Computed values

[r2SCAN+rVV10] H-terminated InP(001)-(2×2), neutral B atom on In's site, one H on each dimer, 1.39 nm² cell (remark: this method missed its lab check): segregation energy from the tenth atomic layer to the second atomic layer (negative if favourable) = -0.21 eV, segregation energy from the tenth atomic layer to the fourth atomic layer (negative if favourable) = -0.63 eV, segregation energy from the tenth atomic layer to the sixth atomic layer (negative if favourable) = -0.03 eV, segregation energy from the tenth atomic layer to the eighth atomic layer (negative if favourable) = -0.19 eV